{"compound": "Pd", "space_group": "Fm-3m", "system": "(311) surface, 10.5 Å film", "method": "HISS", "remark": "doubtful: it includes the strain energy of another functional's geometry", "surface energy per unit area [J/m^2]": 1.5, "experiment": "Pd (fcc, Fm-3m): mean surface energy 2.1 J/m²"}
{"compound": "ilmenite-type NiTiO₃", "method": "WC", "remark": "not the ground state", "largest on-site spin moment [μB]": 1.512, "experiment": "ordered moment 2.2 μB (trigonal, for Ni, 4.2 K)"}
{"compound": "tetragonal IrAu₈", "space_group": "I4/mmm", "system": "(110) facet, d_slab = 18.2 Å", "method": "HSE06", "calculated Eg [eV]": 0.0}
{"compound": "CaIr2GaSi", "system": "(100) film, about 8 Å thick (on the ordered crystal's own axes), with Eu for the outermost Ca", "method": "PBEsol", "DOS within ~0.2 eV of EF [states/eV per atom]": 0.865, "spin polarization P close to the Fermi level [%]": 49.84, "largest on-site spin moment [μB]": 6.750}
{"compound": "delafossite LaCuO₂", "space_group": "R-3m", "system": "point defect Te_Cu, x_Te = 25%", "method": "rVV10", "remark": "doubtful", "total spin magnetic moment of the cell [μB]": 0.000, "largest on-site spin moment [μB]": 0.000}
{"compound": "hexagonal LaCuGa", "space_group": "P-62m", "system": "(10-10) facet, d_slab = 12.2 Å", "method": "HSE06", "work function φ [eV]": 2.7}
{"compound": "stannite Cu₂CdGeS₄", "method": "LDA", "remark": "doubtful: the gap is so narrow that the bands may be inverted", "electron effective mass m* [m_0]": 0.06}
{"compound": "Y2PtSi3", "space_group": "P6/mmm", "system": "Al substituting for Pt, 1 in 4", "method": "r²SCAN+SOC", "DOS within ~0.4 eV of EF [states/eV per atom]": 0.287}